First-principles data

Sc6TiRh5 (space group #65) / r2SCAN / mean Bader basin volume (Sc): 10.6 Å³ / mean Bader basin volume (Ti): 15.6 Å³ / mean Bader basin volume (Rh): 25.2 Å³
Ti2O3 (space group #9) / r2SCAN+U / mean Bader basin volume (Ti): 8.5 Å³ / mean Bader basin volume (O): 13.4 Å³